DFT results

crystal	theory	remark	activation barrier from the adsorbed reactant [eV]	energy of the transition state relative to the gas-phase reactant [eV]
Si3H8(a) → SiH3SiH2(a) + SiH3(a) at the Si-terminated TaSi2(10-12) surface	RPBE//rev-vdW-DF2	the barrier may be too low, as DFT didn't follow the whole path; it probably has a faster way to split; an earlier saddle may be higher	0.21	0.13